Task: estimate the HSE06 result for CaMg₂P₂O₈ in P-3 (remark: without LO-TO splitting).
Answer: ω_max(Γ) 1204 1/cm

Task: estimate the r2SCAN result for Zn₆S₃Se₂Te in P3m1 (under biaxial strain of +1.5% in the (0001) plane, other dimensions fixed) (remark: without LO-TO splitting).
Answer: ω_max(Γ) 322 1/cm

Task: estimate the HSE06 result for GeSi6C in P3m1 (+0.5% biaxial strain in the (0001) plane) (remark: without LO-TO splitting).
Answer: ω_max(Γ) 661 1/cm

Q: What does r2SCAN give for In₅Al₂P₇ in R3m (remark: without LO-TO splitting)?
A: The ω_max(Γ) is 454 1/cm.

Task: estimate the PBE0 result for Sc₃In₂Al₂N₇ in R-3m (remark: without LO-TO splitting).
Answer: ω_max(Γ) 738 1/cm

Task: estimate the MACE-MPA-0 (machine-learned potential) result for IrPt₄ in I4/m (+1% axial strain in the [110] direction) (remark: without LO-TO splitting).
Answer: ω_max(Γ) 160 1/cm

Task: estimate the r2SCAN result for PbSnSeTe in R3m (remark: without LO-TO splitting).
Answer: ω_max(Γ) 123 1/cm

Q: What does r2SCAN give for RbMgBiBr₆ in P312 (remark: without LO-TO splitting)?
A: The ω_max(Γ) is 234 1/cm.

Task: estimate the vdW-DF3-opt2 result for La4O in Pm-3m (remark: without LO-TO splitting).
Answer: ω_max(Γ) 270 1/cm

Q: What does r²SCAN+D4 give for orthorhombic perovskite LaGaO₃ ((001) biaxial strain, ε = +1.5%) (remark: without LO-TO splitting)?
A: The ω_max(Γ) is 691 1/cm.

Q: What does r²SCAN+D3(BJ) give for Hf₂TiS₆ in P-3m1 (under biaxial strain of +2% in the (0001) plane, other dimensions fixed) (remark: without LO-TO splitting)?
A: The ω_max(Γ) is 336 1/cm.

Task: estimate the PBEsol result for CaFePtSi₂ in I-4m2 (remark: without LO-TO splitting).
Answer: ω_max(Γ) 422 1/cm

Task: estimate the PBEsol result for HfTa₃Nb₄ in P4/mmm (remark: without LO-TO splitting).
Answer: ω_max(Γ) 189 1/cm

Task: estimate the r2SCAN result for Nb₂ZnC in P6₃/mmc ((10-10) biaxial strain, ε = +1%) (remark: without LO-TO splitting).
Answer: ω_max(Γ) 653 1/cm

Q: What does PET-OMat-S (machine-learned potential) give for HgYAuGa in F-43m (lattice fixed to that of MgYAuGa) (remark: without LO-TO splitting)?
A: The ω_max(Γ) is 149 1/cm.

Task: estimate the HSE06 result for MgZrCo in Cmcm (remark: without LO-TO splitting).
Answer: ω_max(Γ) 280 1/cm

Q: What does r2SCAN give for Zn₂SnSiSbAs₃ in P1 (remark: without LO-TO splitting)?
A: The ω_max(Γ) is 369 1/cm.

Q: What does HSE06 give for SrPdZnAl₂ in I4mm (remark: without LO-TO splitting)?
A: The ω_max(Γ) is 267 1/cm.

Q: What does PET-OMAD-S (machine-learned potential) give for Lu₁₀CuAu in I4/mmm (+1.2% axial strain in the [001] direction) (remark: without LO-TO splitting)?
A: The ω_max(Γ) is 112 1/cm.

Task: estimate the r2SCAN result for AuGaS₂ in Cc (remark: without LO-TO splitting).
Answer: ω_max(Γ) 401 1/cm

Task: estimate the rVV10 result for Pb₃Sb₂S₄Te₂ in R-3m (remark: without LO-TO splitting).
Answer: ω_max(Γ) 229 1/cm

Task: estimate the r2SCAN result for Zn2PBr in I-42d (-0.5% uniaxial strain along [001]) (remark: without LO-TO splitting).
Answer: ω_max(Γ) 413 1/cm

Task: estimate the HSE06+D3(BJ) result for ZrP2O6F2 in P-3m1 (+3% biaxial strain in the (0001) plane) (remark: without LO-TO splitting).
Answer: ω_max(Γ) 1137 1/cm

Q: What does PBEsol give for Mg₂CdO₃ in P-3m1 ((10-10) biaxial strain, ε = +0.8%) (remark: without LO-TO splitting)?
A: The ω_max(Γ) is 572 1/cm.

Q: What does r2SCAN give for Ca₂SnF₈ in C2/m (shear strain of +1.5% between the [010] and [001] directions) (remark: without LO-TO splitting)?
A: The ω_max(Γ) is 626 1/cm.

Task: estimate the PBEsol result for RbLaSnBr₆ in P312 (remark: without LO-TO splitting).
Answer: ω_max(Γ) 166 1/cm

Task: estimate the r2SCAN result for La₃YAl₄S₁₂ in Pm (remark: without LO-TO splitting).
Answer: ω_max(Γ) 365 1/cm

Q: What does HISS give for Cd₂SiO₄ in I4/mmm (remark: without LO-TO splitting)?
A: The ω_max(Γ) is 808 1/cm.

Q: What does PBEsol give for BaCaPH in P6₃mc (remark: without LO-TO splitting)?
A: The ω_max(Γ) is 805 1/cm.

Task: estimate the PBEsol result for L12 MnNi3 in Pm-3m (+1.6% biaxial strain in the (001) plane, other dimensions held) (remark: without LO-TO splitting).
Answer: ω_max(Γ) 284 1/cm

Q: What does r2SCAN give for Mg₄HfSnO₈ in F-43m (remark: without LO-TO splitting)?
A: The ω_max(Γ) is 783 1/cm.

Task: estimate the PBEsol result for Cu4Zr2Se3S3 in Cm (-1.5% biaxial strain in the (001) plane) (remark: without LO-TO splitting).
Answer: ω_max(Γ) 360 1/cm